- ordered AlSb₀.₇₅As₀.₂₅ (P-43m), hydrogen dopant on an antimony site (HSb), atomically ordered alloy: DD-RSH-CAM d_min(H–Al), q = -2 1.75 Å, distance of the H atom from the lattice site, charge -2 1.71 Å